Calculated properties

Li2Zn3P2H2 (P1)
functional: r2SCAN meta-GGA
formation energy: -0.40 eV/atom

MoF4 (I4/m)
functional: r²SCAN+U+rVV10
formation energy: -2.68 eV/atom